Calculated properties

r2SCAN+rVV10 gives a polar o-phase (Pca21) ZrO2 (101) film with 8 layers of metal ions and vacuum on both sides (polar axis ∥ c, double-sided H2O adsorption at 5 per 37 Å² per face) (remark: not checked against measurements; it may have no barrier to the lower form; only metastable) a spacing between cation layers 7 and 8 (counted from the polarization's positive face) of 1.839 Å.